Formula, Symmetry, System, Theory, Result
CdCl2-type CoCl2, R-3m, "isolated sheet, 3 ML", rev-vdW-DF2, electron affinity 6.3 eV
(100) monoclinic SrCuTaS4 surface, P21/m, thickness t = 11.1 Å, r2SCAN, ionization potential 5.3 eV